Calculated properties

| compound | case | theory | remark | reverse activation barrier from the separately adsorbed products [eV] | energy of the transition state relative to the gas-phase reactant [eV] |
|---|---|---|---|---|---|
| N₂O(ads) → NO(ads) + N(ads) on acetylacetonate-covered Mo(110) (2.3 ligands/nm²) | 1.75 nm² cell, acac: acetylacetonate | rev-vdW-DF2 | this method missed its lab check on clean surfaces' barriers; the layer has a lower arrangement that the search missed; the barrier may be too high, as the path starts above the reactants' lowest state; the layer rearranges into a higher form than its reference, and a lower one may exist | 2.67 | -2.05 |